BEEF-vdW predicts that monoclinic Sc5Co2 (C2/c) (remark: doubtful: it includes the strain energy of another functional's geometry) has a formation enthalpy of -0.2 eV per atom.

r²SCAN+D4 gives tetragonal In2AlPSb2 (I-4m2) a formation enthalpy of -0.2 eV per atom.

LAK gives Co5Ag3 (P3m1) (remark: doubtful: it includes the strain energy of another functional's geometry) a formation enthalpy of 0.3 eV per atom.

r²SCAN+SOC predicts that tetragonal YRuSn3 (I4mm) (remark: doubtful: it includes the strain energy of another functional's geometry) has a formation enthalpy of -0.3 eV per atom.

DFT (PBEsol) gives triclinic Fe4Sb4SeS3 (P1) a formation enthalpy of -0.5 eV per atom.

DFT-LDA predicts that Zn2Cd2S3Se (Pmm2) has a formation enthalpy of -0.7 eV per atom.

DFT (PBEsol) predicts that monoclinic Ba3CaSn2Sb4 (C2) has a formation enthalpy of -0.8 eV per atom.

HSE06 hybrid DFT predicts that monoclinic Ni2Zr3Ge4 (C2/m) (remark: doubtful: it includes the strain energy of another functional's geometry) has a formation enthalpy of -0.8 eV per atom.

r2SCAN meta-GGA predicts that trigonal Sr2NiCu3Si2 (P3m1) has a formation enthalpy of -0.4 eV per atom.

DFT (PBEsol) predicts that monoclinic Sr2AlGeBi (P21/m) has a formation enthalpy of -0.6 eV per atom.

r²SCAN+rVV10 predicts that a sheet of Ge6SnSe8 (R-3) (1 layer) has a formation enthalpy of -0.1 eV per atom.

DFT (PBEsol) predicts that cubic tricopper silicide (Pm-3m) has a formation enthalpy of -0.1 eV per atom. In experiments on Cu3Si (phase not stated), the formation enthalpy is -13.6 kJ/mol.

TPSS gives rhombohedral In5Al2P5Sb2 (R3m) (remark: doubtful: it includes the strain energy of another functional's geometry) a formation enthalpy of -0.2 eV per atom.

r²SCAN-L gives monoclinic Ti2Mo2Se7Te (Pm) (remark: doubtful: it includes the strain energy of another functional's geometry) a formation enthalpy of -0.8 eV per atom.

r2SCAN meta-GGA predicts that BiF3 (P-3c1) has a formation enthalpy of -2.6 eV per atom. In experiments on BiF3 (phase not stated), the formation enthalpy is -887 kJ/mol, or -2.3 eV/atom (298 K).

DFT-LDA gives tetragonal YPdBi2 (P4/nmm) (remark: doubtful: it includes the strain energy of another functional's geometry) a formation enthalpy of -0.7 eV per atom.